According to r²SCAN+rVV10, a gain peak (mostly the bend of OH bonded to Al and Si) in the infrared difference spectrum (after less before, reacting groups only, field normal to the surface, 20 cm-1 line width) of the step O-SiMe3* + Al2Me6 → O-Al2Me5* + SiMe4 (earlier: SiMe3(NMe2) binds at O-H and loses NMe2 as HNMe2) on OH-terminated α-cristobalite SiO2(101) with 4.9 single Si-OH groups per nm² (1.6 nm² cell) (remark: such values missed their lab check in r2SCAN+rVV10; the product may have lower forms) has a harmonic vibrational wavenumber ν̃ of 1065 cm^-1.